DFT results

HfTiMo2S4Te4 (No. 156) by DFT (LDA) (remark: doubtful: it includes the strain energy of another functional's geometry) -> alloy formation enthalpy from the P3m1 parent compounds TiMoS2Te2 and HfMoS2Te2 1.220 meV/atom